Simulation summary

compound; space group; case; method; remark; result
H6RhSr2; Fm-3m; -; phonons alone in PBEsol, at 300 K; -; mean free path of electrons at 300 K 23.2 nm
CaNa2O4Zr; P1; -; an optimally tuned hybrid (PBE-based); -; "tuned share of exact exchange at short range 27.4 %; spread of the Wannier function that it's tuned on 1.10 Å²"
Cs2F5Lu; Cm; -; r2SCAN; -; volume 21.3 Å³/atom
Ni2Si2Zr; I4/mmm; -; r2SCAN; -; "density 6.48 g/cm³; cohesive energy 5.71 eV/atom; states at Fermi level 0.511 per eV per atom"
molybdenum dioxydifluoride (MoO2F2); Cc; -; r²SCAN, for one domain at 0 K; -; size of the longitudinal piezoelectric coefficient d along c 24.0 pC/N
Li2PtZnGa2; P-3m1; -; r2SCAN; -; volume 13.9 Å³/atom
Lu2Na3O12P3; C2/c; -; r2SCAN; -; formation energy -2.90 eV/atom
CdGa2Ge2I2Te2; P-3m1; -; r²SCAN+D4; -; density 5.46 g/cm³
nitronium hexafluorobromate ((NO2)BrF6); C2/m; -; r²SCAN+D4; without LO-TO splitting; highest zone-center phonon 2437 cm-1
Cs2OPt; P-3m1; -; PET-MAD, harmonic (on a structure that the potential relaxed and DFT didn't); -; "lowest optical phonon at Γ (negative if imaginary) by a learned potential -53 cm⁻¹; highest phonon at Γ without the LO shift by a learned potential 477 cm⁻¹; lowest phonon among the waves that double the cell (negative if imaginary) by a learned potential -126 cm⁻¹; most imaginary phonon (negative, or 0 if there is none) by a learned potential -126 cm⁻¹; top of the phonon spectrum by a learned potential 610 cm⁻¹"
Ag2La; Imma; -; r2SCAN; -; volume 24.4 Å³/atom
AlLi2Pd2; R-3m; -; r²SCAN, from the optical spectrum; -; plasma energy of the free electrons 6.57 eV
PtHfSe2S2; R-3m; -; r²SCAN+D4; -; "shear modulus 19.5 GPa; Young's modulus 49.5 GPa"
Cs2CrCl6; I4/mmm; gap: HSE06, wavelength: 589, thickness: 500; an independent-particle absorption spectrum (r²SCAN+rVV10, shifted to HSE06's gap); -; "calculated height of the onset of absorption above the band gap 0.21 eV; spread of the onset of absorption between polarisations 0.31 eV; absorption coefficient at 589 nm 2.03 per μm; limiting solar efficiency of a film 500 nm thick 24.0 %; refractive index at 589 nm 1.88; birefringence at 589 nm 0.029"
Br2Pb2Se; Pnma; -; r²SCAN, of the electrons alone, at long wavelengths; -; "birefringence 0.224; refractive index 2.776"
Ti4N5; I4/m; -; a learned potential, harmonic, on a structure that the potential relaxed and DFT didn't; -; "lowest optical phonon at Γ (negative if imaginary) by a learned potential 131 cm⁻¹; highest phonon at Γ without the LO shift by a learned potential 643 cm⁻¹; lowest phonon among the waves that double the cell (negative if imaginary) by a learned potential 102 cm⁻¹; most imaginary phonon (negative, or 0 if there is none) by a learned potential 0 cm⁻¹; top of the phonon spectrum by a learned potential 720 cm⁻¹; mean phonon frequency by a learned potential 414 cm⁻¹"
TiNF; I41md; -; r²SCAN+D4; -; volume 12.3 Å³/atom
SrZnInP2; R-3m; -; HSE06; -; calculated least direct gap 1.43 eV
CaGe3Te4; Pm-3m; -; HSE06; -; calculated band gap 0.77 eV
Al2Pt2Si; P-3m1; -; rev-vdW-DF2; -; formation energy -0.75 eV/atom
BeBrCl; C2/m; -; PBE+D3; -; "electronic permittivity 2.86; lowest optical vibration at Γ 55 cm⁻¹; highest vibration at Γ, with the longitudinal shift 642 cm⁻¹; total width of the hyperbolic ranges 159 cm⁻¹; lowest polar vibration 462 cm⁻¹"
GaIrLi; P63/mmc; -; r2SCAN; -; "width of the hyperbolic range of photon energy 0.00 eV; chroma C* 8; lightness L* 80; redness a* 0.00; yellowness b* 8; least plasma energy over polarisations 5.19 eV"
AlB4Cr4; Immm; -; r2SCAN; -; "bulk modulus 273 GPa; shear modulus 219 GPa; Young's modulus 519 GPa"
BiFMgO3; Amm2; -; HSE06; -; calculated band gap 1.43 eV